Simulation summary

| Compound | Space group | System | Functional | Ionization potential [eV] |
|---|---|---|---|---|
| CsHSe | P21/m | (100) surface, 9.5 Å film | HSE06 | 4.75 |